First-principles data

At the PET-MAD-S 1.6+D3(BJ) (machine-learned potential) level, ordered GaAs0.2Sb0.8 in Cm (on the lattice of In5AsSb4) shows a softest optical mode frequency at q = 0 (negative if unstable) of 60.13 1/cm.
According to PET-OMAD-S (machine-learned potential), Bi2Sc3Se in Immm has a Hill-averaged shear modulus G_H of 37.22 GPa, a Young's modulus (Voigt–Reuss–Hill average) of 94.59 GPa, a ν (Hill average) of 0.271, a polycrystalline longitudinal sound velocity of 4.027 km s⁻¹, a polycrystalline transverse sound velocity of 2.258 km s⁻¹ and an elastic Debye temperature θ_D of 259.6 K.
At the PET-OMat-S (machine-learned potential) level, In3Ga3N5As in P3m1 shows a softest optical mode frequency at q = 0 (negative if unstable) of 22.71 1/cm.
At the HSE06 hybrid DFT level, In2N4ScY in Pmm2 (-3% uniaxial strain along [001]) shows a theoretical bandgap of 2.64 eV.